PBEsol + Landauer transport predicts that Ru substituting for Al at the Σ7 (321)[-111] symmetric tilt grain boundary in CsCl-type NiAl (1.09 solute atoms per nm²) (remark: the same calculation in r2SCAN missed its lab check on pure metals' clean boundaries; may not be converged) has an excess specific resistance relative to the clean boundary of 0.174 fΩ m², a resistance–area product (RA) of 0.884 fΩ m², an electron reflection coefficient R (mean) of 48.1 % and a Landauer–Büttiker conductance per unit area of 0.5442 ×10¹⁵ S/m². PBEsol + Landauer transport predicts that N at the Σ3 (111)[11̄0] STGB of W (bcc) (interstitial segregant, 1.44 atoms/nm² of boundary) (remark: the same calculation in r2SCAN missed its lab check on pure metals' clean boundaries; may not be converged) has an excess specific resistance relative to the clean boundary of -0.14 fΩ m², a resistance–area product (RA) of 1.27 fΩ m², an electron reflection coefficient R (mean) of 54.2 % and a Landauer–Büttiker conductance per unit area of 0.4252 ×10¹⁵ S/m². r2SCAN + Landauer transport gives carbon at a Σ5 (001) twist grain boundary in face-centered cubic iridium (interstitial segregant, 1.35 atoms/nm² of boundary) (remark: this method missed its lab check on pure metals' clean boundaries; may not be converged) an excess specific resistance relative to the clean boundary of 0.001 fΩ m², a resistance–area product (RA) of 0.605 fΩ m², an electron reflection coefficient R (mean) of 55.1 % and a Landauer–Büttiker conductance per unit area of 0.9108 ×10¹⁵ S/m². PBEsol + Landauer transport gives Zn at the Σ13(510)[001] symmetric tilt GB in bcc Mo (replacing Mo, 1.32 solute atoms per nm²) (remark: the same calculation in r2SCAN missed its lab check on pure metals' clean boundaries; may not be converged) an excess specific resistance relative to the clean boundary of 0.081 fΩ m², a resistance–area product (RA) of 0.641 fΩ m², an electron reflection coefficient R (mean) of 44.9 % and a Landauer–Büttiker conductance per unit area of 0.7006 ×10¹⁵ S/m². LAK + Landauer transport gives P solute at the Σ13(320)[001] symmetric tilt grain boundary of fcc Cu (replacing Cu, 4.34 solute atoms per nm²) (remark: the same calculation in r2SCAN missed its lab check on pure metals' clean boundaries; the solute changed the boundary's structure; may not be converged) an excess specific resistance relative to the clean boundary of 0.441 fΩ m², a resistance–area product (RA) of 0.561 fΩ m², an electron reflection coefficient R (mean) of 39.5 % and a Landauer–Büttiker conductance per unit area of 0.7035 ×10¹⁵ S/m². r2SCAN + Landauer transport gives Ru substituting for Ti at the (131) twin boundary in C54 TiSi2 (2.74 solute atoms per nm², with a the shortest axis and c the longest) (remark: this method missed its lab check on pure metals' clean boundaries; may not be converged) an excess specific resistance relative to the clean boundary of 0.79 fΩ m², a resistance–area product (RA) of 2.74 fΩ m², an electron reflection coefficient R (mean) of 63.1 % and a Landauer–Büttiker conductance per unit area of 0.2305 ×10¹⁵ S/m². LAK + Landauer transport predicts that intergranular Ni in hcp Ru (Σ7 (0001) twist boundary) (replacing Ru, 2.26 solute atoms per nm²) (remark: the same calculation in r2SCAN missed its lab check on pure metals' clean boundaries; the solute changed the boundary's structure; may not be converged) has an excess specific resistance relative to the clean boundary of 0.006 fΩ m², a resistance–area product (RA) of 0.639 fΩ m², an electron reflection coefficient R (mean) of 52.0 % and a Landauer–Büttiker conductance per unit area of 0.8136 ×10¹⁵ S/m². PBEsol + Landauer transport predicts that C at the Σ3 (111)[1-10] symmetric tilt grain boundary (coherent twin) in fcc Rh (interstitial, 1.33 solute atoms per nm²) (remark: the same calculation in r2SCAN missed its lab check on pure metals' clean boundaries; the solute hardly binds there; the solute's site lies off the boundary plane; may not be converged) has an excess specific resistance relative to the clean boundary of 0.0307 fΩ m², a resistance–area product (RA) of 0.109 fΩ m², an electron reflection coefficient R (mean) of 19.3 % and a Landauer–Büttiker conductance per unit area of 1.775 ×10¹⁵ S/m².